DFT results

| formula | symmetry | system | method | remark | result |
|---|---|---|---|---|---|
| Ca₃Hf₂ZrAs₆ | C2/m | neutral hafnium vacancy defect, 36-atom host supercell, chemical potentials taken from the elemental phases | DFT-r2SCAN | - | defect formation enthalpy ΔHf 6.08 eV |
| Sc₂FeCo₃ | R3̄m | hafnium substitutional on scandium, sublattice concentration 1/8 | DFT-r2SCAN | - | ΔE_sub 0.05 eV |
| KGeO₆I | P312 | - | MACE-MPA-0 (machine-learned potential) | - | bulk modulus B 49 GPa |
| HfFe₆Sn₆(101̄1) slab | P6/mmm | film 12.2 angstroms in thickness | mBEEF | not the ground state | magnetization M 1.14 μ_B/atom |
| Fe₄Pt₂Pd₃ | C2/m | - | EAM (force field) | - | bulk modulus B 198 GPa |
| Pd₄Au₄Ag(100) slab | I4/mmm | film 16.9 angstroms in thickness | DFT-r2SCAN | - | density of states within about 0.2 eV of the Fermi energy 0.625 states/eV per atom |
| TiNbWAl | P4mm | (110) surface, 11.5 Å film | rev-vdW-DF2 | - | density of states within about 0.2 eV of the Fermi energy 0.768 states/eV per atom |
| MnAg₈Cu₂ | C2/m | - | MACE-MPA-0 (machine-learned potential) | - | mean atomic volume 16.8 Å3/atom |
| Rh₂NiInB | P4/mmm | neutral indium-on-rhodium antisite, 30-site supercell | HSE12 | - | density of states within about 0.4 eV of the Fermi energy 0.270 states/eV per atom |
| LaPt₂Ge(110) slab | Pnma | film 7.7 angstroms in thickness | DFT-r2SCAN | - | density of states within about 0.2 eV of the Fermi energy 0.450 states/eV per atom |
| VTa₂NbC₄(112̄0) slab | R3m | film 4.6 angstroms in thickness | DFT-PBEsol | - | work function Φ 4.19 eV |
| BaAg₄Sb₂(100) slab | P4₂/mnm | film 12.7 angstroms in thickness | MS-B86bl | - | work function Φ 4.05 eV |
| Ga₄Si₂SeS | I4̄ | - | DFT-r2SCAN | doubtful | reciprocal of the direction-averaged inverse hole effective mass 0.240 mₑ |
| MoReS₄ | Pmmn | isolated sheet, 1 layer thick | MACE-MPA-0 (machine-learned potential) | doubtful: it includes the strain energy of another functional's geometry | ΔHf -0.64 eV atom⁻¹ |
| SrPd₂Si₂(100) slab | I4/mmm | film 6.4 angstroms in thickness | AM05 | - | density of states within about 0.2 eV of the Fermi energy 0.481 states/eV per atom |
| TiNi2Te3 | P21/m | neutral Ti-on-Ni antisite (8-fold site), 24-atom cell | r²SCAN+rVV10 | - | density of states within about 0.4 eV of the Fermi energy 0.578 states/eV per atom |
| CdSeO₄(100) slab | Pmn2₁ | film 9.9 angstroms in thickness | HSE06@PBE | - | theoretical band gap 4.02 eV |
| Pd3Ni5 | Cmmm | - | MACE-MPA-0 (machine-learned potential) | - | bulk modulus B 184 GPa |
| Ni₅Si₃ | P6₃/mcm | neutral nickel vacancy defect (5-fold site), 32-site supercell | optB88-vdW | doubtful: the average over energy may be far from the value at the Fermi level itself, and can even change the other way | density of states within about 0.4 eV of the Fermi energy 0.377 states/eV per atom |
| Sc4In2AlN7 | Imm2 | neutral N vacancy (site 4 of 7), 28-atom cell, from the pure elements | PET-OMAD-S (machine-learned potential) | - | defect formation enthalpy ΔHf 2.64 eV |
| Sn₂Si₅ | C2/m | - | r²SCAN+rVV10 | - | theoretical Eg^dir 0.312 eV |
| BeCdSn₂P₄ | I4̄ | - | PET-OMat-S+D3(BJ) (machine-learned potential) | - | C44 49.19 GPa; ν_VRH 0.270; polycrystalline longitudinal sound velocity 5.120 km/s; aggregate shear-wave velocity VS 2.873 km/s; Debye temperature derived from elastic moduli 339.2 K |
| Cs2In2As2O | C2/m | (010) surface, 10.8 Å film | DFT-r2SCAN | - | ionization potential 3.90 eV |
| Ta₂Nb₂Se₃S₃ | Pm | - | DFT-HSE06 | - | theoretical band gap 0.00 eV |
| NbPd₁₄Zn | P4/mmm | lithium substitutional on palladium (site 1 of 5), sublattice concentration 1/28 | DFT-PBEsol | doubtful: the average over energy may be far from the value at the Fermi level itself, and can even change the other way | density of states within about 0.4 eV of the Fermi energy 0.969 states/eV per atom |
| V₁₃Pd₃ | Amm2 | - | HISS | - | density of states within about 0.4 eV of the Fermi energy 0.689 states/eV per atom |
| SrPdRuGe₂(100) slab | I4̄m2 | film 6.3 angstroms in thickness | DFT-PBEsol | - | surface energy γ 1.42 J/m^2 |
| CoCuSn₄(101) slab | P4/mmm | film 7.2 angstroms in thickness | DFT-PBEsol | - | work function Φ 4.33 eV |
| Hf₂Ta₂AlC₃ | P6₃/mmc | zirconium substitutional on hafnium, Zr doping level: 25% | DFT (LDA) | - | density of states within about 0.4 eV of the Fermi energy 0.250 states/eV per atom |
| Cr₂GaC MAX phase | P6₃/mmc | lead substitutional on gallium, sublattice concentration 1/8 | DFT-r2SCAN | - | maximum spin magnetic moment on a single atom 2.062 μB |
| Ba₂MgAg₂ | P4/mbm | calcium substitutional on magnesium, sublattice concentration 1/6 | DFT-PBEsol | - | density of states within about 0.4 eV of the Fermi energy 0.711 states/eV per atom |
| Ni₂Au₃CuSn₆ | P3̄m1 | neutral copper-on-gold antisite (next to 1 Cu, 1 Ni and 6 Sn), 36-atom host supercell, chemical potentials taken from the elemental phases | BLYP | doubtful: it includes the strain energy of another functional's geometry | defect formation enthalpy ΔHf -0.03 eV |